Calculated properties

Within r2SCAN, Zr2Rh5Al (Pbam, #55) is found to have a magnetic moment of 0.00 μB per atom.

Within r²SCAN+rVV10, Tl2BeCl4 (P21/m, #11) is found to have a magnetic moment of 0.00 μB per atom.